| Formula | Symmetry | System | Method | Remark | Result |
|---|---|---|---|---|---|
| initially bare Pt(111), after adsorbing 7.5 I per nm² | - | reaction HI(g) → I(surface) + 1/2 H2(g), 0.80 nm² cell | rev-vdW-DF2//r2SCAN+rVV10 | r2SCAN+rVV10 missed its lab check; a rebuilt layer, which a real surface needn't reach; r2SCAN+rVV10's magnetism here may be an artefact | mean reaction energy between zero coverage and this coverage -1.23 eV |
| wurtzite ZnO with Na on 4.17% of the cation sites and Sc on 4.17% of the cation sites | - | stress-free, one quasi-random Zn44Na2Sc2O48 cell | r2SCAN | not checked against measurements | static dielectric constant perpendicular to c at fixed strain 8.62; εzz (static, z ∥ c) at constant strain 9.79 |
| electron-impact dissociative attachment of PF5 gas forming PF4 and F⁻ | - | - | B2GP-PLYP-D3(BJ)//ωB97X-D3(BJ) | not checked against measurements | thermodynamic threshold energy at 0 K 2.15 eV |
| hydroxylated m-HfO2(-111) surface (OH coverage: 2.3 nm⁻² terminal, 2.3 nm⁻² bridging) | - | band of the bend of OH bonded to two Hf (the 3rd highest in wavenumber of 5 such; one mode per cell) at the reacting site after the step O-H* + HfCl4 → O-HfCl3* + HCl, 1.3 nm² supercell | rev-vdW-DF2 | such values missed their lab check in r2SCAN+rVV10; the product may have lower forms | ω_harm 763 cm⁻¹ |
| H2S adsorbed on a bare MgO(100) slab | - | coverage 0.71 per nm², reacted: split into SH (on Mg) and H (on O), 1 S-H bond opened | ωB97M-V//r2SCAN+rVV10 | not checked against measurements; other products may be lower | energy of reactive adsorption from the gas phase, negative for exothermic adsorption -0.55 eV |
| single hydrogen atom at an oxygen vacancy site in a-In2O3 | - | H bound to a pair of In atoms at distances of 1.86 and 2.34 Å, q = +1, no O closer to H than the one at 2.67 Å | r2SCAN | a learned potential made the glass; this method's wavenumbers just missed their lab check | frequency of the highest harmonic H mode 1275 cm⁻¹; Bader charge of the hydrogen atom -0.46 e |
| Si3N4 | P63/m, hexagonal | β-Si3N4 structure, equibiaxial tensile strain in the (10-10) plane, out-of-plane lattice relaxed | r2SCAN | - | elastic strain energy per atom under a biaxial strain of 0.8% 2.1 meV per atom; elastic strain energy per atom under a biaxial strain of 2% 12.7 meV per atom; elastic strain energy per atom under a biaxial strain of 4% 49.3 meV per atom; elastic strain energy per atom under a biaxial strain of 6% 107.3 meV per atom; elastic strain energy per atom under a biaxial strain of 8% 183.9 meV per atom; elastic strain energy per atom under a biaxial strain of 10% 276.6 meV per atom |
| gaseous ScCl2(OiPr)⁺ | - | doublet, cation of: dichloro(isopropoxo)scandium | ωB97X-D3(BJ) | - | distance from central Sc to ligand Cl 2.221 Å; distance between Sc and O 2.035 Å; bond angle ∠(Cl–Sc–Cl) 120 °; narrowest Cl–Sc–O angle 104 °; ∠(Cl–Sc–O)_max 109 ° |
| aqueous complex formation ([Ru(H2O)6]^2+ + C2H7NO = [Ru(C2H7NO)(H2O)4]^2+ + 2 H2O) | - | ligand, in any protonation state: ethanolamine | ωB97M-V/SMD//B3LYP-D4 with 12 explicit outer waters plus a DLPNO-CCSD(T) correction found without them | the same calculation in ωB97M-V/SMD missed its lab check; the method's mean absolute error on like measurements is 2.3 log units; a structure keeps a stray imaginary mode | common logarithm of the equilibrium binding constant at 25 °C 11.5 |
| gas-phase dissociative electron attachment e⁻ + tBu-amd → CH3CNC(CH3)3⁻ + NtBu | - | parent molecule: the neutral radical of the N,N'-di-tert-butylacetamidinato ligand | PBE0-D3(BJ)//ωB97X-D3(BJ) | not checked against measurements | thermodynamic threshold energy at 0 K 2.64 eV |
| single Ta atom on free-standing monolayer 1H-WS2 with a V_WS6 vacancy complex (one W and its six S neighbours missing) | - | - | HSE06+rVV10 on r2SCAN+rVV10 geometries | not checked against measurements; the empty opening is metastable; leaving the opening costs more | energy barrier for passing through the monolayer from the landing site 0.39 eV |
| clean Rh(111) | - | F atom (bonded to 3 Rh of the surface; one of 2 alike) of reacted XeF2 (split into Xe (on Rh) and 2 × F (on Rh)), areal coverage of 1.01 per square nanometer | RPBE ΔSCF on r2SCAN+rVV10 geometries | not checked against measurements; other products may be lower | ΔEB(F 1s) relative to Xe-bonded F in XeF2 gas with the surface's pre-adsorption work function added -3.56 eV |
| interstitial O in non-crystalline In-Zn oxide of metal ratio In:Zn = 1:3 | - | at a site where it rests at charge 0 as a peroxide ion, with O bonded to Zn at 2.00 Å, Zn at 2.08 Å, Zn at 2.22 Å, and O bonded to Zn at 2.04 Å, In at 2.13 Å, Zn at 2.13 Å | HSE06 (relaxed in HSE06) | a learned potential made the glass; not checked against measurements, and a related check on crystals missed; one site in one model | charge-state transition level (0/2-) referenced to the VBM 1.39 eV |
| the reaction Ir(C2H4)2(Cp)* + H* → Ir(C2H4)2* + CpH* on Al/Ir-terminated IrAl(110) | - | - | optB88-vdW//rev-vdW-DF2 | this method puts whole depositions too far uphill | energy of reaction with all species adsorbed separately -2.03 eV |
| the gas-phase ligand exchange Pt(MeCp)(CH3)3 + AlI3 → Pt(MeCp)(CH3)2I + Al(CH3)I2 | - | - | transition-state theory with Eckart tunneling on ωB97M-V//ωB97X-D3(BJ) | not checked against measurements | log10 of the per-collision reaction probability at 100 °C in the high-pressure limit -13.8; log10 of the per-collision reaction probability at 200 °C in the high-pressure limit -12.4; log10 of the per-collision reaction probability at 300 °C in the high-pressure limit -11.5; log10 of the per-collision reaction probability at 400 °C in the high-pressure limit -10.8 |
| gas-phase dissociation Bi(OtBu) → Bi + OtBu | - | - | B2GP-PLYP-D3(BJ)//ωB97X-D3(BJ) | not checked against measurements | energy required to break the bond at T = 0 K 2.40 eV |
| amorphous mixed oxide of indium, gallium and zinc in the atomic proportions 2:2:1 | - | In atom (with a share of the trapped electrons; neighbours O at 2.19, 2.28, 2.39 and 2.47 Å; nearest metal In at 2.80 Å; 2.52 Å from the defect) at interstitial H (charge -1; as a hydroxyl; nearest metals Zn at 2.2 Å, In at 2.5 Å, In at 2.6 Å, Ga at 2.7 Å and Zn at 2.7 Å) | LAK ΔSCF on r2SCAN geometries | not checked against measurements; a learned potential made the glass; metals trap two of the electrons, and in HSE06 such forms are almost never as stable as charge +1; includes a lasting rearrangement of the glass; without the cell's charged background, about 0.2 eV higher per unit of positive charge | In 3d core-level shift (CLS) from the mean In binding energy in the pristine film 0.03 eV |
| an O vacancy near the interface of amorphous SiO2 on amorphous InGaZnO4 | - | 5.4 Å into the amorphous InGaZnO4 from interface 1, at a site bonded to 2 Ga + 1 In + 1 Zn | HISS | one site in one model; one charge is only metastable; the glass itself may hold the carrier; not converged with the cell's size; a lower structure may be missing; the same calculation in HSE06 missed its lab check | defect level (+2/0) above EV of a-InGaZnO4 3.91 eV |
| amorphous SiO2 after drying, with 1.4 free OH/nm² and exposed, strained Si centers | - | C atom (bonded to 2 H and 2 C; C-C 1.52 to 1.54 Å) of intact adsorbed BuPO3H2, areal coverage of 0.69 per square nanometer | r2SCAN ΔSCF on r2SCAN+rVV10 geometries | its lab check passed, but had no case like this; one small patch, and a learned potential made the glass; the surface is metastable, as it has a lower form; at best metastable, as a reacted form is lower | C 1s core ionization energy (relative to the vacuum level of the surface with no adsorbate, calibrated using one experimental peak) 291.34 eV |
| amorphous InGaZnO4 of low density (4.75 g/cm³) | - | In atom (bonded to 4 O; 3.81 Å from the defect) at interstitial H (charge +1; as a hydroxyl; nearest metals Ga at 2.4 Å, In at 2.7 Å, Zn at 2.9 Å, In at 2.9 Å and Zn at 3.2 Å) | LAK on r2SCAN geometries | such values missed their lab check, which had only other elements; a learned potential made the glass | ¹¹⁵In nuclear quadrupole coupling constant (C_Q) -329 MHz |
| In-Ga-Sn-O in the amorphous phase, cation composition In:Ga:Sn = 4:1:1 | - | - | r2SCAN | a learned potential made the glass; not checked against measurements | fraction of tin atoms in 5-fold coordination 12 %; fraction of tin atoms in 6-fold coordination 85 %; fraction of tin atoms in 7-fold coordination 3 % |
| Al | Fm-3m, cubic | exchange of a solute Pt atom with a neighboring Al vacancy, jump vector (0, 0.5, 0.5) in fractional coordinates, jump length 2.83 Å | r2SCAN + a wind-force scattering model | this method missed its lab check | electromigration wind-force coefficient K, Z*_wind × ρ, with j parallel to the jump vector (negative = force in the direction of electron flow) -373 μΩ-cm |
| amorphous In-Ga-Zn oxide (In:Ga:Zn = 10:1:1) | - | Ga atom (bonded to 5 O; 3.98 Å from the defect) at an O vacancy (charge 0; the missing O was bonded to 3 In; nearest metals In at 1.3 Å, In at 1.9 Å, In at 2.5 Å, In at 3.6 Å and In at 3.6 Å) | r2SCAN | not checked against measurements; a learned potential made the glass; includes a lasting rearrangement of the glass; with the core hole its sign may differ | initial-state gallium 1s core-electron binding energy minus its mean value in the film without defects -0.07 eV; initial-state chemical shift of the Ga 1s XPS binding energy from the same atom's defect-free value 0.02 eV |
| amorphous mixed oxide of indium, gallium and zinc in the atomic proportions 4:2:3 | - | Ga atom (bonded to 4 O; 3.17 Å from the defect) at an O vacancy (charge +2; the missing O was bonded to 1 In, 2 Ga and 1 Zn; nearest metals In at 2.2 Å, Ga at 2.2 Å, Ga at 2.4 Å, Zn at 3.1 Å and Ga at 3.2 Å) | LAK on r2SCAN geometries | such values missed their lab check; a learned potential made the glass; the structure isn't a minimum in HSE06 | ⁷¹Ga C_Q 29.1 MHz |